First-principles data

HSE06@PBE gives yttrium niobate (YNbO<sub>4</sub>) [P2/c, monoclinic] a theoretical E<sub>gap</sub> of 5.39 eV. In the lab, YNbO4 (C2/c) shows an optical gap of 4.1 eV (absorbance spectrum). r2SCAN meta-GGA predicts that Li2BrCl [R-3m] (4 + 4 superlattice) has an atomic volume of 18.6 A^3/atom.